Computed values

| formula | space group | method | remark | result |
|---|---|---|---|---|
| GaAl3AsPSb2 | Cm, no. 8 | HSE06 hybrid DFT | - | mean As–neighbor distance (4 nearest neighbors) 2.514 Å; mean P–neighbor distance (4 nearest neighbors) 2.441 Å |
| BaTiAs2O8 | P-3 | r2SCAN meta-GGA | doubtful: two programs disagree under PBEsol | mean As–neighbor distance (4 nearest neighbors) 1.694 Å |